SrSn<sub>2</sub>Si<sub>2</sub> (P-3m1) by MACE-MPA-0 (machine-learned potential) → lowest ω<sub>opt</sub>(Γ) (< 0 if imaginary) 67.76 cm⁻¹
1T-platinum(IV) selenide (P-3m1), (0001) in-plane biaxial strain of -1% by PBE+D3(BJ) → lowest ω<sub>opt</sub>(Γ) (< 0 if imaginary) 162.0 cm⁻¹
HfZrTi<sub>2</sub>O<sub>8</sub> (Cmm2), uniaxial strain ε = +1% along [100] by PET-MAD-S 1.6 (machine-learned potential) → lowest ω<sub>opt</sub>(Γ) (< 0 if imaginary) -60.41 cm⁻¹
Ti<sub>3</sub>Ta<sub>2</sub>Al<sub>11</sub> (P4mm) by PET-OMAD-S (machine-learned potential) → lowest ω<sub>opt</sub>(Γ) (< 0 if imaginary) 74.22 cm⁻¹
ScInN<sub>2</sub> (R-3m), (0001) in-plane biaxial strain of +3.6% by DFT-PBEsol → lowest ω<sub>opt</sub>(Γ) (< 0 if imaginary) 117.8 cm⁻¹
beta-Y2Si2O7 (C2/m), +0.5% uniaxial strain along [010] by MACE-MPA-0 (machine-learned potential) → lowest ω<sub>opt</sub>(Γ) (< 0 if imaginary) 111.5 cm⁻¹
InLiO (P4/mmm), (001) in-plane biaxial strain of +1.5% by DFT-PBE → lowest ω<sub>opt</sub>(Γ) (< 0 if imaginary) 58.07 cm⁻¹
B2 CoFe (Pm-3m), +2% (001) biaxial strain, out-of-plane dimension fixed by SevenNet-l3i5 (machine-learned potential) → lowest ω<sub>opt</sub>(Γ) (< 0 if imaginary) 157.2 cm⁻¹
ZrO2 (P42/nmc) by MACE-MPA-0 (machine-learned potential) → lowest ω<sub>opt</sub>(Γ) (< 0 if imaginary) -35.79 cm⁻¹
C40 tungsten silicide, +2% (11-20) biaxial strain, out-of-plane dimension fixed by PET-MAD-S 1.6 (machine-learned potential) → lowest ω<sub>opt</sub>(Γ) (< 0 if imaginary) 140.5 cm⁻¹
Pb2BiNbO6 (Pmm2) by rVV10 → lowest ω<sub>opt</sub>(Γ) (< 0 if imaginary) -127.7 cm⁻¹
TaNbS<sub>4</sub> (P-6m2), (0001) in-plane biaxial strain of +0.8% by rVV10 → lowest ω<sub>opt</sub>(Γ) (< 0 if imaginary) 29.01 cm⁻¹
HfSe2, sheet, +1.6% biaxial strain in its plane by DFT-PBE → lowest ω<sub>opt</sub>(Γ) (< 0 if imaginary) 86.24 cm⁻¹
perovskite-type LaRh<sub>3</sub>B, uniaxial strain ε = +0.75% along [001] by DFT-PBEsol → lowest ω<sub>opt</sub>(Γ) (< 0 if imaginary) 90.06 cm⁻¹
Ba<sub>2</sub>TaTiO<sub>6</sub> (Fm-3m) by MACE-MPA-0 (machine-learned potential) → lowest ω<sub>opt</sub>(Γ) (< 0 if imaginary) 117.0 cm⁻¹
Ba2TiMnO6 (P4/mmm) by SevenNet-l3i5 (machine-learned potential) (remark: not the ground state) → lowest ω<sub>opt</sub>(Γ) (< 0 if imaginary) -194.5 cm⁻¹
K2PdCl4 (P4/mmm), +1.5% biaxial strain in the (001) plane, other dimensions held by DFT-PBEsol → lowest ω<sub>opt</sub>(Γ) (< 0 if imaginary) 71.88 cm⁻¹
Sn<sub>2</sub>PF (Pmn2<sub>1</sub>) by optB88-vdW (remark: doubtful) → lowest ω<sub>opt</sub>(Γ) (< 0 if imaginary) 17.60 cm⁻¹
LuScO3 (R3m), +1.5% uniaxial strain along [0001] by PET-OMat-S (machine-learned potential) → lowest ω<sub>opt</sub>(Γ) (< 0 if imaginary) 113.7 cm⁻¹
MgCdNF (P3m1), (0001) in-plane biaxial strain of +3% by PET-OMat-S (machine-learned potential) → lowest ω<sub>opt</sub>(Γ) (< 0 if imaginary) 80.51 cm⁻¹
MoReS<sub>4</sub>, two-dimensional structure, ε<sub>biax</sub> = +0.8% in plane by DFT-PBE → lowest ω<sub>opt</sub>(Γ) (< 0 if imaginary) 111.4 cm⁻¹
3R graphite (carbon) by rev-vdW-DF2 → lowest ω<sub>opt</sub>(Γ) (< 0 if imaginary) 854.8 cm⁻¹
CdZn<sub>3</sub>SO<sub>3</sub> (Pm) by PET-OMat-S (machine-learned potential) → lowest ω<sub>opt</sub>(Γ) (< 0 if imaginary) 41.21 cm⁻¹
gallia (Ga<sub>2</sub>O<sub>3</sub>) (C2/c) by DFT-PBEsol → lowest ω<sub>opt</sub>(Γ) (< 0 if imaginary) 107.9 cm⁻¹, direction-averaged optical dielectric constant 3.498, n<sub>avg</sub> (long-wavelength limit, mean over directions) 1.870; vs expt.: Ga2O3 (C2/m): electronic permittivity = 3.7 (square of refractive index); Ga2O3 (β, C2/m): refractive index = 1.95 (at 800 nm, approximate, anisotropy very small)